Computed values

We ran LAK on r²SCAN geometries on a Zn atom (bonded to 4 O; 3.98 Å from the defect) at interstitial H (charge -1; as H on metal; nearest metals Ga at 1.7 Å, Zn at 1.7 Å, Zn at 2.8 Å, Ga at 3.1 Å and Zn at 3.2 Å) in a-InGaZnO4 (remark: such values missed their lab check; a learned potential made the glass; usually not the lowest form at this charge) and found that its QCC C_Q for Zn-67 is -17.6 MHz.
When HfO2 in the polar orthorhombic Pca2_1 phase (-1% biaxially strained (011) film, homogeneous polarization reversal, O ions traversing the metal planes, Pbcm path) is calculated with DFT (r2SCAN) (remark: the same calculation in r2SCAN+rVV10 missed its lab check; real films switch at far lower fields), the forward intrinsic coercive field (maximum-slope estimate from the switching path) is 18.8 MV/cm and the intrinsic coercive field from the maximum slope of the switching path, backward is 18.8 MV/cm.